Tl2PbNb2O7 in C2/m, monoclinic by r²SCAN+rVV10 => calculated energy gap 1.84 eV
In0.25Al0.75N in P63mc, random alloy by HSE => calculated energy gap 3.60 eV
BaTaSe3 in P6_3/mmc, hexagonal by r²SCAN+rVV10 => calculated energy gap 0.00 eV
ZrS0.125O1.875 in P2_1/c, monoclinic, disordered solid solution by HSE => calculated energy gap 3.46 eV